Calculated properties

Hf4N (Pm-3m), -2.25% uniaxial strain along [001], other dimensions held by GGA-PBEsol → electronic density of states near the Fermi level (within about 0.2 eV) 0.827 states/eV per atom, E_strained − E_unstrained 7.432 meV atom⁻¹, applied uniaxial stress (σ > 0 for tension) -6.388 GPa
M-type LuTaO4 (C2/c, monoclinic) by HSE → calculated smallest direct gap 5.897 eV
tetragonal intermetallic MnRuAl (P4/nmm, tetragonal) by PET-OMat-S (machine-learned potential) → atomic volume 12.6 A^3/atom
tetragonal BaScSiF (P4/nmm, tetragonal), +1.5% (100) biaxial strain, out-of-plane dimension fixed by GGA-PBEsol → lowest optical-branch frequency at the BZ center (negative for an imaginary mode) 56.80 cm^-1
rhombohedral yttrium bismuth oxide Y6BiO12 (R-3, rhombohedral), [0001] axis strained uniaxially by -2.4% by DFT-LDA → electronic density of states near the Fermi level (within about 0.4 eV) 0.575 states/eV per atom
trigonal cesium potassium palladium carbide CsKPdC2 (P3m1, trigonal) by HSE → calculated band gap 2.51 eV
monoclinic BaPbMgO2Br2 (Cm, monoclinic) by HSE → calculated band gap 3.80 eV
trigonal gallium aluminum arsenide GaAl2As3 (P3m1, trigonal), same cell size and shape as InAl2As3 by HSE → calculated smallest direct gap 1.503 eV
tetragonal intermetallic Ca10CuAg (I4/mmm, tetragonal) by r²SCAN → lowest optical-branch frequency at the BZ center (negative for an imaginary mode) 51.36 cm^-1
trigonal Ti2SSe2Te (P3m1, trigonal) by r2SCAN+rVV10 → enthalpy of formation -1.27 eV per atom
rhombohedral intermetallic Ru5Al2 (R-3m, rhombohedral), same cell size and shape as Fe5Al2 by r²SCAN → total magnetic moment per atom 0.32 Bohr magnetons per atom
Co2RhNi3Mg6 (Immm) by GGA-PBEsol → lowest optical-branch frequency at the BZ center (negative for an imaginary mode) 71.92 cm^-1
monoclinic ordered Ga0.5Al0.5As (P2/m, monoclinic), same cell size and shape as GaAlP2 by HSE → calculated band gap 0.53 eV
orthorhombic YGeNO2 (Imma, orthorhombic) by mBJ → calculated band gap 2.78 eV
cubic intermetallic NbCd3 (Pm-3m, cubic) by r²SCAN → enthalpy of formation 0.12 eV per atom
tetragonal lithium magnesium mercury antimonide Li2MgHgSb2 (P-4m2, tetragonal) by SCAN (remark: doubtful: it includes the strain energy of another functional's geometry) → enthalpy of formation -0.47 eV per atom